HSE06 hybrid DFT gives Ag2SiS3 (Cmc21) a net magnetic moment μ of 0.0 Bohr magnetons per atom.
r²SCAN+rVV10 gives Ba2PCl (R-3m, rhombohedral) a net magnetic moment μ of 0.0 Bohr magnetons per atom.